DFT results

formula  space group  case  functional  remark  result
MoGa6Al7Sb6As7S  R3  -  r²SCAN+rVV10  -  cell volume per atom 25.3 Å^3/atom
K3SbSe3  P213  (201) surface  r²SCAN+rVV10  -  surface energy γ 0.34 J/m2
antifluorite Rh2As(100) surface  -  -  r²SCAN+rVV10  -  work function Φ 4.87 eV
rhombohedral Rh12Pt2As7  R-3  -  r2SCAN meta-GGA  -  K0 209 GPa
Ge8AsTe  Cmc21  -  r²SCAN+D4  -  shear modulus 24 GPa; Young's modulus (Y) 60 GPa
triclinic Ti13S24  P-1  -  r2SCAN meta-GGA  -  calculated energy band gap 0.00 eV
trigonal Ge3I4Br2  P-3m1  -  r²SCAN+D4  -  mass per unit volume 4.79 g/cm3; E_compound − E_competing phases 14 meV per atom
rhombohedral HfTi3C4(01-18) surface  R-3m  -  r2SCAN meta-GGA  on (01−18), N next to Hf, H to C  r²SCAN co-adsorption energy of adjacent NH3 fragments -0.59 eV